formula  symmetry  case  functional  remark  energy of formation [eV]
Bi1 Te1 Y2  R-3m, no. 166  neutral point defect O_i, 28 atoms per supercell, pure elements as reference  r2SCAN  -  -4.36
Fe1 Ge1 Mg2 Rh4  P4/mmm, no. 123  neutral point defect V_Fe, 32 atoms per supercell, pure elements as reference  r2SCAN+rVV10  -  2.82
ThZrTiO6  Cm  neutral Ti-on-Th antisite, 36-atom cell, from the pure elements  r2SCAN+D3(BJ)-ATM  -  4.22
Ni1 Pt2 Si3 Ti3  Imm2, no. 44  neutral point defect V_Si (next to 2 Ni, 2 Pt and 6 Ti), 36 atoms per supercell, pure elements as reference  r2SCAN  -  4.61
O7 Sr3 Ta2  I4/mmm, no. 139  neutral point defect B_i, 24 atoms per supercell, pure elements as reference  HSE06  doubtful: it includes the strain energy of another functional's geometry  0.61
Nb1 Se8 Ti1 W2  P-6m2, no. 187  neutral point defect Nb_W, 36 atoms per supercell, pure elements as reference  r2SCAN+rVV10  -  -1.17
C4 Nb2 Si1 Ta1  P3m1, no. 156  neutral point defect Ta_Si, 32 atoms per supercell, pure elements as reference  PBEsol  -  -0.19
Nb1 O8 Ti3  Pmm2, no. 25  neutral point defect Nb_Ti (site 3 of 3), 24 atoms per supercell, pure elements as reference  MACE-MPA-0 (machine-learned potential)  -  2.63